Calculated properties

r2SCAN+rVV10 gives a single Cr atom on free-standing graphene with an O-doped divacancy (4 rim C atoms replaced by O) (at the top of the penetration barrier) (remark: the spin state depends on the k-mesh) a Cr magnetic moment (Hirshfeld) of 3.61 μB and a M_tot of 3.7 μB.